Crystal  Space group  System  Functional  Result
tetragonal Co3Pt4Cu  P4/mmm, #123  -  MACE-MPA-0 (machine-learned potential)  shear modulus (Hill average) 97.39 GPa; Young's modulus (Hill average) 254.8 GPa; elastic constant C11 396.1 GPa; elastic constant C12 106.9 GPa; elastic constant C13 176.3 GPa; elastic constant C33 286.0 GPa
Zr2N2Te  P-3m1  +0.75% uniaxial strain along [11-20]  DFT-PBEsol  volume 16.4 Å³ per atom
triclinic PbBiAsS5  P-1, #2  -  DFT-PBEsol  shear modulus (Hill average) 17.11 GPa; Young's modulus (Hill average) 41.86 GPa; Poisson's ratio (Hill average) 0.223; longitudinal speed of sound in a polycrystal 2.925 km/s; transverse speed of sound in a polycrystal 1.747 km/s
tetragonal Ba2GaAgO4  P4/mmm, #123  constrained to the Ba2ScAgO4 lattice  DFT-PBEsol  shear modulus (Hill average) 30.50 GPa; Young's modulus (Hill average) 79.00 GPa; elastic constant C11 98.65 GPa; elastic constant C12 37.80 GPa; elastic constant C13 44.53 GPa